Simulation summary

H-covered Si(001)-2×1, reaction Ga(CH3)3(g) + H* → Ga(CH3)2* + CH4(g) (exchange with a surface group; the two bonds swap partners) at a surface Si atom, 2.36 nm² cell by transition-state theory on HSE06-D3(BJ)//r2SCAN+rVV10 (remark: not checked against measurements) → log_10 r for barrier crossing from the gas phase (r in s⁻¹ per unoccupied site, p = 1 Torr, T = 400 °C) -3.6, log_10 r for barrier crossing from the gas phase (r in s⁻¹ per unoccupied site, p = 1 Torr, T = 600 °C) -2.5, log_10 r for barrier crossing from the gas phase (r in s⁻¹ per unoccupied site, p = 1 Torr, T = 800 °C) -1.8, log_10 r for barrier crossing from the gas phase (r in s⁻¹ per unoccupied site, p = 1 Torr, T = 1000 °C) -1.2, lg(k/s⁻¹) for passage over the barrier from the adsorbed state at 400 °C 3.9, lg(k/s⁻¹) for passage over the barrier from the adsorbed state at 600 °C 5.7
amorphous SiO2 with 4.1 Si-CH3 per nm², etch step (*O)3Si(CH3) + HCl(g) → (*O)2SiCl(CH3) + *OH (HCl breaking the Si-O back bond), at the Si that starts bonded to O at 1.61, O at 1.64, O at 1.66 and C at 1.84 Å, whose 1.66 Å bond breaks, 1.45 nm² cell by transition-state theory on RPBE//r2SCAN+rVV10 (remark: r2SCAN+rVV10 missed its lab check on barriers; may include the release of crowding strain; one patch of a glass that a learned potential made; one site of one small amorphous model) → common logarithm of the rate in s⁻¹ per empty site for crossing the barrier from the gas at 1 Torr and 25 °C -22.9, common logarithm of the rate in s⁻¹ per empty site for crossing the barrier from the gas at 1 Torr and 250 °C -12.1, common logarithm of the rate in s⁻¹ per empty site for crossing the barrier from the gas at 1 Torr and 600 °C -6.3
clean Si(001)-2×1 with one Ge atom just underneath the site, reaction AsH3(g) → AsH2* + H* (dissociative adsorption) at the two atoms of one dimer (bare Si and bare Si), 2.36 nm² cell by transition-state theory on rev-vdW-DF2//r2SCAN+rVV10 (remark: r2SCAN+rVV10 missed its lab check on barriers) → lg(r/s⁻¹) per free surface site, gas → TS, 1 Torr, 400 °C 4.3, lg(r/s⁻¹) per free surface site, gas → TS, 1 Torr, 600 °C 4.0, lg(r/s⁻¹) per free surface site, gas → TS, 1 Torr, 800 °C 3.7, lg(r/s⁻¹) per free surface site, gas → TS, 1 Torr, 1000 °C 3.6, common logarithm of the rate constant in s⁻¹ for the adsorbed reactant to cross the barrier at 400 °C 8.9, common logarithm of the rate constant in s⁻¹ for the adsorbed reactant to cross the barrier at 600 °C 9.8